Calculated properties

compound, symmetry, system, theory, remark, result
Zr2CoSi2, C2/m, "(010) surface, 3.8 Å film", HSE12s, -, DOS within ~0.2 eV of E_F 0.625 states/eV per atom
ordered MgGeP0.5SbAs0.5, C2, -, GGA-PBEsol, -, v_L (polycrystal) 4.318 km/s; S-wave velocity of the polycrystalline material 2.252 km/s; Debye temperature derived from elastic moduli 250.6 K
Sc5GaN6, C2/m, "(010) surface, 14.1 Å film", LDA, doubtful: it includes the strain energy of another functional's geometry, surface energy σ 2.93 J m⁻²
ordered NbRhAs0.5P0.5, P2_1/m, -, r²SCAN, -, theoretical band-gap energy 0.00 eV
Ga3AlN3As, Pm, -, r²SCAN, -, bulk modulus 144 GPa
CoPt7, Fm-3m, "Cu substituting for Co, 1 in 4", HSEsol, -, DOS within ~0.4 eV of E_F 0.619 states/eV per atom; spin polarization near the Fermi level -24.36 %; largest on-site spin moment 2.521 μB
pyrite-type PdN2, Pa-3, "substitutional Y on the Pd site, 25% Y substitution", PBEsol+DMFT, -, largest local d moment surviving at long times in the paramagnet 0.019 μB; largest instantaneous d-shell magnetic moment 0.937 μB
ordered Mg0.5Cd0.25Zn0.25O, P4/mmm, "neutral O vacancy (next to 4 Cd and 2 Zn), 32-atom simulation cell, with respect to the elemental phases", SevenNet-l3i5 (machine-learned potential), -, E_form 2.45 eV
Na2ScAgF6, R3, "neutral F interstitial, 30-atom cell, from the pure elements", SevenNet-0 (machine-learned potential), -, E_form -1.08 eV
intermetallic Sc5Pt4Ga, P4/mmm, "(110) slab, 4.6 Å slab", HSE, -, theoretical band-gap energy 0.00 eV
Ir5Co, Pm, -, GGA-PBEsol, -, DOS within ~0.4 eV of E_F 1.263 states/eV per atom; spin polarization near the Fermi level 0.02 %; largest on-site spin moment 1.457 μB
Zr3Ti3SiAs2, P31m, -, LDA, -, DOS within ~0.4 eV of E_F 0.605 states/eV per atom